{"formula": "LiPF6", "sg": "R-3", "xc": "GW (G0W0@PBEsol)", "calculated band gap [eV]": 13.02}
{"formula": "hcp Ag", "sg": "P63/mmc", "case": "-0.5% biaxial strain parallel to (0001)", "xc": "EAM (force field)", "energy relative to the unstrained structure [meV atom⁻¹]": 0.540, "average in-plane stress (tensile positive) [GPa]": -1.028}